We ran LAK on Ti$_2$MoN$_3$ in I4/mmm (at a pressure of 16 GPa) and found that its volume per atom is 9.5 Å³/atom. When ordered AlSb$_{0.25}$As$_{0.75}$ in P$\bar{4}$3m (-0.75% equibiaxial strain in (001)) is calculated with r²SCAN, the volume per atom is 24.2 Å³/atom. When VMnAlC in P3m1 (ordering with P3m1 symmetry, 33% of pairs unlike) is calculated with PBE, the volume per atom is 11.6 Å³/atom. When ordered Hf$_{0.5}$Ti$_{0.5}$GeSi in C2 (uniaxial [001] strain of +1.6%) is calculated with r²SCAN, the volume per atom is 16.0 Å³/atom.